Calculations on tetragonal intermetallic RuCoCuAl (P4mm, #99) (sheared by +4.5% between the [001] and [110] axes) with vdW-DF yield a magnetization M of 0.3 Bohr magnetons per atom.
With r2SCAN, we obtain for orthorhombic MnAl2Ge (manganese aluminum germanide) (Cmcm, #63) (NM calculation) a density of states within about 0.4 eV of the Fermi energy of 0.564 states/eV per atom and an energy relative to the FM-initialized state of 158.9 meV per Mn atom.
With r2SCAN, we obtain for tetragonal intermetallic Mg2PdAl (P4/mmm, #123) (-3.6% [100] uniaxial strain, lateral dimensions fixed) an average nearest-neighbor distance ⟨d_NN⟩ of 2.817 Å, a shortest Pd–neighbor distance in the first coordination shell of 2.817 Å and a maximum first-shell bond length around palladium of 2.879 Å.
With EAM (force field), we obtain for monoclinic intermetallic CoNi4Cu2 (C2/m, #12) a G_H of 77.00 GPa, a Hill-averaged Young's modulus of 199.6 GPa, a Poisson's ratio from the Hill-averaged bulk and shear moduli of 0.296, a longitudinal acoustic velocity (polycrystalline average) of 5.457 km/s, a transverse elastic wave velocity in the polycrystal of 2.937 km/s and a θ_D from the mean sound velocity of 436.5 K.
With N12, we obtain for AgCuHgGeTe4 (C2) (C2 order) a density of states within about 0.4 eV of the Fermi energy of 0.382 states/eV per atom.
With HSE06, we obtain for orthorhombic W3B4 (tungsten boride) (Immm, #71) a density of states within about 0.2 eV of the Fermi energy of 0.312 states/eV per atom.
With PBEsol, we obtain for NpPd2Si2 (I4/mmm) (+1.2% biaxial strain in the (110) plane) (remark: not the ground state) a density of states within about 0.2 eV of the Fermi energy of 1.779 states/eV per atom, a spin polarisation of the electronic states near the Fermi level of 62.77 %, an energy difference ΔE with respect to the unstrained lattice of 2.388 meV atom⁻¹ and a mean biaxial stress (tension positive) of 2.129 GPa.
With PBEsol, we obtain for cubic Mn2FeAs (manganese iron arsenide) (F-43m, #216) (-1% [111] uniaxial strain) a mean atomic volume of 11 A^3/atom.
With r2SCAN, we obtain for rhombohedral Cd4Mg3S6Se (R3m, #160) an electron band mass of 0.22 m_0.
Calculations on trigonal ZrMo2Se8 (zirconium molybdenum selenide) (P-3m1, #164) with optB88-vdW yield a calculated lowest direct bandgap of 0.343 eV.
With r2SCAN, we obtain for rhombohedral Cd3BeS4 (cadmium beryllium sulfide) (R-3m, #166) a theoretical density of 5.367 g/cm3, an average nearest-neighbor distance ⟨d_NN⟩ of 2.606 Å, a unit-cell edge length a of 3.700 Å, a unit-cell edge length c of 37.15 Å and an average nearest-neighbor distance at the 6-coordinate Be site of 2.466 Å.
Calculations on orthorhombic Pb3CdSSe3 (Imm2, #44) (+2% [100] uniaxial strain, lateral dimensions fixed) with rVV10 yield an energy difference ΔE with respect to the unstrained lattice of 2.880 meV atom⁻¹ and a uniaxial stress (+ tensile, − compressive) of 1.606 GPa.
Calculations on LuCu2O4 (I41/a) (+2% uniaxial strain along [001]) with PBEsol+DMFT yield a largest paramagnetic-state d-shell local moment at long times of 0.322 Bohr magnetons, a max. d-shell μ_inst of 0.863 Bohr magnetons and a m*/m_band of 2.029.
With r2SCAN, we obtain for Ti6N6TeS2 (P-31m) a calculated bandgap of 0.0 eV.
Calculations on monoclinic SnGe5 (tin germanide) (P2_1/m, #11) ((001) in-plane biaxial strain of +1.5%) with v2-sregTM yield a density of states within about 0.4 eV of the Fermi energy of 0.061 states/eV per atom.
With PBEsol, we obtain for tetragonal intermetallic Zr9Pd11 (I4/m, #87) (4 GPa) a density of states within about 0.4 eV of the Fermi energy of 0.856 states/eV per atom.
Calculations on tetragonal CsMgP (cesium magnesium phosphide) (P4/nmm, #129) with B3LYP yield a calculated lowest direct bandgap of 2.558 eV.
With MACE-MPA-0 (machine-learned potential), we obtain for Co2Pd6Ni (Fmmm) (+1.5% biaxial strain in the (001) plane) a mean atomic volume of 14 A^3/atom.
With BEEF-vdW, we obtain for tetragonal UFe2Ge2 (uranium iron germanide) (I4/mmm, #139) a heat of formation of -0.3 eV per atom.
With PBEsol, we obtain for orthorhombic intermetallic La2FeSn (Pnma, #62) a mean atomic volume of 27 A^3/atom.
Calculations on MgScAlTe4 (I-4) (+0.5% uniaxial strain along [110]) with HSE06 (remark: doubtful) yield an orientationally averaged effective hole mass (harmonic average) of 0.926 m_0.
With PET-MAD-S 1.6 (machine-learned potential), we obtain for Hf2Zr2N3 (R3m) (remark: without LO-TO splitting) a highest Γ-point phonon frequency of 549 cm^-1.
With PBEsol+DMFT, we obtain for tetragonal YRuPO (P4/nmm, #129) ((001) in-plane biaxial strain of +0.5%) a largest paramagnetic-state d-shell local moment at long times of 0.055 Bohr magnetons, a max. d-shell μ_inst of 1.442 Bohr magnetons and a m*/m_band of 1.085.
With MS1, we obtain for GaVO4 (Cmcm) (remark: doubtful: it includes the strain energy of another functional's geometry) a heat of formation of -2.2 eV per atom.
With WC, we obtain for tetragonal intermetallic Pd3NiAu2 (P4/mmm, #123) (NM calculation) a density of states within about 0.4 eV of the Fermi energy of 1.274 states/eV per atom.
With r2SCAN, we obtain for AuCu2Sn4 (C2/m) a heat of formation of 0.0 eV per atom.
Calculations on orthorhombic AlSF (Amm2, #38) with RPA@r2SCAN yield a heat of formation of -2.1 eV per atom.
With PBEsol, we obtain for Mo3Al2C (P4132) (-1.6% uniaxial strain along [111]) a density of states within about 0.4 eV of the Fermi energy of 0.656 states/eV per atom, an energy difference ΔE with respect to the unstrained lattice of 3.587 meV atom⁻¹ and a uniaxial stress (+ tensile, − compressive) of -5.506 GPa.
Calculations on ScZr2In3 (Cmmm) (-3.6% biaxial strain in the (010) plane) with r2SCAN-L yield a density of states within about 0.2 eV of the Fermi energy of 0.786 states/eV per atom.
Calculations on monoclinic K4NaLiB2P4 (Cm, #8) (3 GPa) with PBEsol yield an electron band mass of 0.89 m_0.
Calculations on orthorhombic intermetallic TiMnFePt (Pmmm, #47) with MVS (remark: doubtful) yield a magnetization M of 1.2 Bohr magnetons per atom.
Calculations on hexagonal intermetallic Mn6NiBi2 (P-62m, #189) ((10-10) biaxial strain, ε_∥ = -3%, ε_⊥ = 0) with r2SCAN yield an average nearest-neighbor distance ⟨d_NN⟩ of 2.558 Å, a shortest Mn–neighbor distance in the first coordination shell of 2.436 Å and a maximum first-shell bond length around manganese of 2.534 Å.